Computed values

We ran DFT (LDA) on Co7Ge6Ta4 (space group Im-3m) and found that its electronic DOS in a window of about ±0.4 eV centered on the Fermi energy is 0.869 states/eV per atom, its electron spin polarization in an energy window around EF is 11.70 % and its highest spin magnetic moment among all atomic sites is 0.435 Bohr magnetons.
When AuIn2Sn2 (space group C2/m) (+1.5% shear strain between [001] and [010]) is calculated with DFT-PBE, the avg. NN distance rNN is 2.995 Å, the minimum first-shell coordination distance d_min of Au is 2.957 Å and the maximum first-shell bond length around gold is 3.367 Å.
We ran SevenNet-l3i5 (machine-learned potential) on Co3Ni2Si10 (space group Immm) and found that its G_VRH is 34.65 GPa, its E_VRH is 97.57 GPa, its Poisson's ratio (Hill) is 0.408, its aggregate compressional wave velocity VP is 6.737 km s⁻¹, its transverse sound velocity vt of the polycrystalline aggregate is 2.655 km s⁻¹ and its elastic-constant Debye temperature TD is 381.4 K.
We ran DFT-r2SCAN on FePtGe2 (space group P21) and found that its net spin moment is 0.00 μB per atom.
We ran PET-OMat-S+D3(BJ) (machine-learned potential) on ordered Cs0.5Li0.5Cl0.5Br0.5 (space group R3m) (at 1.5 GPa) and found that its volume is 27.0 Å^3/atom.
When B6Ni8Sm3 (space group Fmmm) is calculated with DFT-PBE, the lattice parameter a is 5.042 Å, the cell length b is 9.129 Å and the unit-cell parameter c is 17.29 Å.
We ran WC on L12 TiPt3 (space group Pm-3m) (+1% biaxial strain in the (110) plane, other dimensions held) (remark: doubtful: the k-mesh, or the interpolation on it, may be too coarse) and found that its electronic DOS in a window of about ±0.2 eV centered on the Fermi energy is 0.364 states/eV per atom.
When NiGe2 (nickel digermanide) (space group Cmce) (-1% biaxial strain in the (001) plane) is calculated with DFT-r2SCAN, the electronic DOS in a window of about ±0.4 eV centered on the Fermi energy is 0.346 states/eV per atom and the average in-plane normal stress (+ tensile, − compressive) is -2.433 GPa.
When MoReS2Se2 (space group P-6m2) (+0.75% uniaxial strain along [11-20]) is calculated with rev-vdW-DF2, the electronic DOS in a window of about ±0.2 eV centered on the Fermi energy is 0.408 states/eV per atom.
We ran PET-OMAD-S (machine-learned potential) on beta-Ag8Se6Sn (+5.4% shear strain between [010] and [001]) and found that its ΔE vs. the undeformed cell is 2.260 meV atom⁻¹ and its tangential stress is 0.633 GPa.
We ran LAK on GeMnNb (space group P-62m) and found that its net spin moment is 0.98 μB per atom.
When Ni10Si3Zn3 (space group Amm2) (+1.5% biaxial strain in the (010) plane) is calculated with DFT (LDA), the electronic DOS in a window of about ±0.4 eV centered on the Fermi energy is 0.533 states/eV per atom.